DFT-r2SCAN run on monoclinic SrAlOsO5 in C2/c finished: electron effective mass m* = 1.70 mₑ